- SiF₂ adsorbed on Cl-terminated Si(100)-(2×1) with one Cl per dimer atom, coverage 0.85 per nm², reacted: SiF2Cl (with Cl from the surface, on Si): HSE06-D3//r2SCAN+rVV10 (remark: not checked against measurements; other products may be lower) adsorption energy of the reacted state relative to the gas-phase molecule (negative if exothermic) -1.86 eV
- Mo(NMe2)4 adsorbed on dried amorphous SiO2, with strained, exposed Si and 1.4 free OH per nm², coverage 0.69 per nm², reacted: split into MoC6H18N3 (on O) and C2H6N (on Si), 1 Mo-N bond opened: HSE06-D3//r2SCAN+rVV10 (remark: the same calculation in r2SCAN+rVV10 missed its lab check; one small patch, and a learned potential made the glass; the surface is metastable, as it has a lower form; other products may be lower) adsorption energy of the reacted state relative to the gas-phase molecule (negative if exothermic) -2.57 eV
- NbCl5 adsorbed on bare α-Al2O3(0001), coverage 0.73 per nm², reacted: split into NbCl4 (on Al and O) and Cl (on Al), 1 Nb-Cl bond opened: HSE06-D3//r2SCAN+rVV10 (remark: not checked against measurements; other products may be lower) adsorption energy of the reacted state relative to the gas-phase molecule (negative if exothermic) -3.80 eV
- 2,2,6,6-tetramethyl-3,5-heptanedione (enol) adsorbed on hydroxylated monoclinic HfO2(-111), with 2.3 terminal OH and 2.3 bridging OH per nm², coverage 0.57 per nm², reacted: split into C11H19O2 (on Hf) and H (on O), 1 O-H bond opened: ωB97M-V//r2SCAN+rVV10 (remark: not checked against measurements; other products may be lower) adsorption energy of the reacted state relative to the gas-phase molecule (negative if exothermic) -2.21 eV